Computed values

When tetragonal barium calcium bismuth oxide Ba3Ca2Bi2O2 (P-4m2) is calculated with hybrid DFT (HSE06), the ΔHf is -1.7 eV atom⁻¹. When tetragonal NaH4WNS4 (I-4) is calculated with optPBE-vdW, the ΔHf is -0.6 eV atom⁻¹. When hexagonal ScTiRh intermetallic (P-62m) is calculated with hybrid DFT (HSE06), the ΔHf is -0.7 eV atom⁻¹. When trigonal ordered Mg0.5Hg0.5S0.25Se0.75 (P3m1) is calculated with DFT (r2SCAN), the ΔHf is -0.9 eV atom⁻¹. We ran DFT (PBEsol) on trigonal EuMn2Bi2 intermetallic (P-3m1) (remark: not the ground state) and found that its ΔHf is 0.1 eV atom⁻¹. We ran hybrid DFT (HSE06) on Pd2AuSn2 (P3m1) and found that its ΔHf is -0.5 eV atom⁻¹. We ran hybrid DFT (HSE06) on orthorhombic rubidium thallium iodide Rb2TlI3 (Immm) and found that its ΔHf is -1.4 eV atom⁻¹. When orthorhombic magnesium osmium oxide MgOsO4 (Pnc2) is calculated with DFT (PBEsol), the ΔHf is -1.6 eV atom⁻¹. We ran rVV10 on monoclinic palladium platinum nickel telluride PdPtNi2Te8 (C2/m) and found that its ΔHf is -0.2 eV atom⁻¹. We ran DFT (PBEsol) on rhombohedral Ba2AuAl2 intermetallic (R-3m) and found that its ΔHf is -0.4 eV atom⁻¹. When triclinic ordered Hf0.75Ti0.25Se2 (P1) is calculated with SevenNet-0+D3(BJ) (machine-learned potential), the ΔHf is -1.2 eV atom⁻¹. When cubic MgHfRuPt intermetallic (F-43m) is calculated with hybrid DFT (HSE06), the ΔHf is -0.9 eV atom⁻¹. When CsLiSe (P-6m2) is calculated with PBEsol+D3(BJ), the ΔHf is -1.3 eV atom⁻¹. We ran DFT (PBEsol) on tetragonal gold cobalt tin sulfide Au2CoSnS4 (I-42m) and found that its ΔHf is -0.1 eV atom⁻¹. We ran DFT (LDA) on tetragonal Y2La4Pd3Pt3 intermetallic (I4/mmm) (remark: doubtful: it includes the strain energy of another functional's geometry) and found that its ΔHf is -0.9 eV atom⁻¹. When Ti2InGa (P4/mmm) is calculated with hybrid DFT (HSE06), the ΔHf is -0.4 eV atom⁻¹. We ran RPA@r²SCAN on tetragonal Ru2Cu intermetallic (I4/mmm) and found that its ΔHf is 0.2 eV atom⁻¹. We ran mBEEF on tetragonal Fr5HCl4 (I4/m) and found that its ΔHf is -1.8 eV atom⁻¹. We ran DFT (r2SCAN) on trigonal ordered Hg0.5Zn0.5S (P3m1) and found that its ΔHf is -0.6 eV atom⁻¹. We ran hybrid DFT (HSE06) on LaY3In4O12 (Pm) and found that its ΔHf is -2.6 eV atom⁻¹. When trigonal Hf2ZrSe4Te2 (P3m1) is calculated with hybrid DFT (HSE06) (remark: doubtful: it includes the strain energy of another functional's geometry), the ΔHf is -1.4 eV atom⁻¹. When monoclinic Sn3Si4Ge2C3 (Cm) is calculated with DFT (r2SCAN), the ΔHf is 0.4 eV atom⁻¹. When orthorhombic B19 TiNi is calculated with optB88-vdW, the ΔHf is -0.4 eV atom⁻¹. Measurements on TiNi (B2, Pm-3m) find a formation enthalpy of -67.7 kJ/mol (298.15 K, calorimetry). We ran DFT (LDA) on Mn3FeRh2 (P4/mmm) (remark: doubtful: it includes the strain energy of another functional's geometry) and found that its ΔHf is 0.3 eV atom⁻¹.